Formula  Space group  System  Functional  Remark  Result
LiTaO3  R3c  LiNbO3-type structure, in uniaxial strain normal to (11-20), lateral lattice held  HSE06 on r2SCAN geometries  on a coarse k-mesh that may miss the band edges  bandgap at the r2SCAN peak stress 5.14 eV
Cu(111)/wz-AlN(0001)/Cu(111) heterostructure under short-circuit conditions  -  t_FE = 8 cation layers, Cu (FCC) strained to match the FE, single domain, abrupt metal/FE interfaces  r2SCAN+rVV10  not checked against measurements  out-of-plane polarization P_z of the film's central structure, evaluated at zero field with the nonpolar layered hexagonal phase as the reference 134.1 μC cm⁻²; electric displacement at the centre of the film 133.1 μC cm⁻²; strain normal to the interface at the film's mid-thickness, taking bulk with the same in-plane lattice as zero -0.1 %; mean bulk cation–anion polar displacement along the out-of-plane direction 0.59 Å
Hf adatom on porous free-standing graphene lacking one six-atom ring, the 6 dangling-bond edge atoms each capped by one H  -  at the energy maximum along the penetration reaction coordinate  r2SCAN+rVV10  -  absolute out-of-plane displacement from the sheet mid-plane 0.40 Å; Q_B(Hf) 1.45 e; Hirshfeld-partitioned spin magnetization on Hf 1.20 Bohr magnetons; N↑ − N↓ 2 Bohr magnetons; nearest-neighbour Hf–H distance 2.07 Å; nearest-neighbour Hf–C distance 2.20 Å
SrRuO3/t-PbTiO3 (P4mm)/SrRuO3 (001) junction with SrO-terminated electrodes at zero bias (short circuit)  -  13 cation planes thick, ending in TiO2, cubic perovskite SrRuO3 strained to fit the film, abrupt single-domain model, polarity named as it started, at the interface that the polarization points toward  r2SCAN+rVV10  not checked against measurements; the film lost most of its polarization as it relaxed  number of contacts from film Ti to electrode Sr, normalized by interface area 26.6 per nm²; minimum distance between Ti in the film and Sr in the electrode 3.37 Å; average Ti(film)–Sr(electrode) contact distance 3.37 Å; number of contacts from film Pb to electrode Sr, normalized by interface area 6.6 per nm²; minimum distance between Pb in the film and Sr in the electrode 3.94 Å; average Pb(film)–Sr(electrode) contact distance 3.94 Å
O in place of one Al atom 2.2 Å below the Al/Ir-terminated IrAl(110) surface  -  O relaxes off the site  BEEF-vdW on rescaled rev-vdW-DF2 geometries  the same calculation in rev-vdW-DF2 missed its lab check on pure metals; metastable, as the impurity lies over 1 eV lower away from the site; reference state: a whole plane shifted sideways, so it may depend on the slab's size  seg. energy (ref. like site at depth 4.4 Å, negative favors this site) 0.40 eV
vacuum-separated Hf0.5Zr0.5O2 (001) slab containing 6 cation layers and constructed from the monoclinic structure (space group P21/c)  -  alternating planes of hafnium and zirconium, subjected to a biaxial strain of -3%, pristine surfaces  r2SCAN+rVV10  not checked against measurements  in-plane stress σ along the 4.96 Å cell vector (bulk reference at the same strain, + tensile, − compressive) -14.09 GPa; σ_22 for bulk material strained to match the film (axis 2 in-plane and perpendicular to the 4.96 Å cell edge, tension positive) -12.15 GPa; abs(σ_xy) of the bulk at equal strain (x ∥ 4.96 Å cell edge, xy = film plane) 0.01 GPa; surface excess stress parallel to the cell edge of length 4.96 Å (positive values indicate tension) 4.23 N/m; in-plane surface stress normal to the 4.96 Å lattice vector (positive = tensile) 5.48 N/m; surface shear stress magnitude along the 4.96 Å cell vector 5.32 N/m
the reaction Ta(N(CH3)2)3(NH2)* + H* → Ta(N(CH3)2)2(NH2)* + HN(CH3)2* on N-terminated ε-TaN(10-11)  -  -  rev-vdW-DF2  this method missed its lab check  activation energy relative to the separately adsorbed reactants 2.10 eV
a Si dangling bond (backed by three Si) near the interface of SiO2 on Si(001)  -  0.8 Å into the Si from interface 2  TASK  one site in one model; the same calculation in HSE06 failed its lab check  effective correlation energy U_eff at charge state 0 1.05 eV
gaseous Co(OH)2⁻  -  triplet, anion of: dihydroxocobalt  ωB97X-D3(BJ)  -  net Hirshfeld charge on the Co atom -0.15 e; Hirshfeld partial charge of each hydroxide ligand -0.43 e; Hirshfeld spin density on Co 1.92; spin population on each coordinated hydroxide from Hirshfeld analysis 0.04
amorphous indium-gallium oxide (2:1 In:Ga)  -  O atom (bonded to 4 In; to 5 In without the defect; 2.76 Å from the defect) at an O vacancy holding two H (charge +2; as one H on metal and a hydroxyl; the missing O was bonded to 4 In; nearest metals In at 2.1 Å, In at 2.2 Å, In at 2.3 Å, In at 2.6 Å and In at 3.6 Å)  HSE06 on r2SCAN geometries  such values missed their lab check; a learned potential made the glass  ¹⁷O QCC (C_Q) -2.51 MHz
4H-carborundum  -  Al(Si)-v(C) associate, 4H polytype, charge -2, spin 1/2, on the hexagonal site of Si and the quasi-cubic site of C, about Cs symmetry, nucleus: C with 3 Si at 1.84 to 1.86 Å and 1 Al at 2.05 Å, 3.57 Å from the atom with the most spin, mean of 2 alike  hybrid DFT (HSE06)  -  ¹³C Fermi contact term a 12.0 MHz; dipolar part of the ¹³C hyperfine interaction, (A∥ − A_iso)/2 1.86 MHz; net spin within the atom's Voronoi cell 0.018 electrons; atomic s spin population ρ_s (PAW sphere) 0.002 electrons; site-projected net spin of p character (PAW sphere) 0.009 electrons
SiH(NMe2)3 adsorbed on bare amorphous InGaZnO4  -  coverage 0.86 per nm², intact  r2SCAN+rVV10  one small patch, and a learned potential made the glass; at best metastable, as a reacted form is lower in r2SCAN+rVV10; a bond of the surface opens  deformation energy of the surface 2.64 eV; adsorbate strain energy (distortion/interaction analysis) 3.38 eV; interaction energy of the deformed adsorbate and surface -8.85 eV; E_c^nl contribution to E_ads -0.73 eV
gaseous Ge(SiH3)4  -  name: tetrakis(silyl)germane  B2GP-PLYP-D3(BJ)//ωB97X-D3(BJ)  not checked against measurements  ionization energy (adiabatic) 8.64 eV; electron affinity (adiabatic) 0.11 eV; vertical detachment energy (VDE) of the anion 1.47 eV
rupture of the silicon–oxygen bond of the low-k organosilicate model compound Si(OSiH3)2(CH3)-OSiH3 by the combined action of H3PO4 and H3O⁺ in an aqueous medium  -  with 3 extra waters treated explicitly, 1 mol L⁻¹ preassembled etchant, direct pathway involving no adduct  ωB97M-V/SMD//B3LYP-D4  this method missed its lab check  ΔE_elec of the reactant complex vs. separated reactants -37.8 kJ/mol; electronic energy of the transition state relative to the separated reactants (Si-O forms, Si-O breaks and 2 H transfers) 12.4 kJ/mol; ΔE_elec of the product complex vs. separated reactants -39.1 kJ/mol
niobium(III) nitride  Fm-3m, No. 225  sheared along [1-10] on (110), cell otherwise free to relax  RPBE  the same calculation in r2SCAN missed its lab check; in r2SCAN the structure is unstable, or nearly so, even before it's strained; earlier instabilities weren't tested  theoretical strength in shear τ_th (first local maximum of the Cauchy stress) 21.8 GPa
amorphous Ga-Zn oxide (Ga:Zn = 1:2)  -  O atom (bonded to 1 Ga and 2 Zn; 3.24 Å from the defect) at interstitial H (charge -1; as H on metal; nearest metals Zn at 1.6 Å, Zn at 1.8 Å, Zn at 2.8 Å, Zn at 3.2 Å and Ga at 3.3 Å)  DFT (r2SCAN)  such values missed their lab check; a learned potential made the glass; usually not the lowest form at this charge; includes a lasting rearrangement of the glass  ¹⁷O QCC (C_Q) 4.26 MHz; asymmetry parameter of the nuclear quadrupole interaction 0.85